| Formula | Space group | Case | Theory | Remark | Result |
|---|---|---|---|---|---|
| (100)-oriented ZnGdAsO surface | P4/nmm | 5.9 Å film | DFT-PBEsol | - | maximum site-projected spin moment 6.831 μ_B |
| Zn13AgTi14O42 | R3 | - | PBEsol+U | - | maximum site-projected spin moment 0.385 μ_B |
| ReRb2Br6 | Fm-3m | - | DFT-HSE06 | not the ground state | maximum site-projected spin moment 2.004 μ_B |
| (010)-oriented MnTlCl3 surface | Pnma | 7.5 Å film | DFT-r2SCAN | - | maximum site-projected spin moment 4.502 μ_B |
| CeRbS2 | R-3m | - | DFT-r2SCAN | - | maximum site-projected spin moment 0.980 μ_B |
| Mn3Na2Cl8 | R-3m | - | DFT-r2SCAN | - | maximum site-projected spin moment 4.538 μ_B |
| K2NiCl4 | I4/mmm | - | r2SCAN+rVV10 | - | maximum site-projected spin moment 1.671 μ_B |
| ScCr2AlO6 | R3 | - | rev-vdW-DF2+U | - | maximum site-projected spin moment 2.974 μ_B |
| V2HfSr3O9 | P-3m1 | neutral interstitial H, 30-atom cell | DFT-r2SCAN | - | maximum site-projected spin moment 0.860 μ_B |
| SnMn2ZnO6 | R3 | - | DFT (LDA) | - | maximum site-projected spin moment 4.411 μ_B |
| wolframite-type TaScO4 | - | Br substituting for O (next to 2 Sc and 1 Ta), 1 in 16 | DFT-PBEsol | doubtful: differences from other cells or methods may come from unequal k-meshes, smearings or other settings | maximum site-projected spin moment 0.237 μ_B |
| Cr4SnS8 | F-43m | (001) surface, 10.0 Å film | DFT-r2SCAN | - | maximum site-projected spin moment 2.890 μ_B |
| (100)-oriented RhCs4O4 surface | I4/m | 8.6 Å film | DFT-HSE06 | not the ground state | maximum site-projected spin moment 1.503 μ_B |
| NbGdO4 | C2/c | - | DFT-r2SCAN | - | maximum site-projected spin moment 6.750 μ_B |
| CoFeLa2O6 | R-3 | - | PBEsol+SOC | - | maximum site-projected spin moment 3.577 μ_B; maximum absolute m_orb over all atomic sites 0.049 μ_B |
| K2PuCl6 | C2/m | (110) surface, 17.6 Å film | DFT-r2SCAN | - | maximum site-projected spin moment 4.333 μ_B |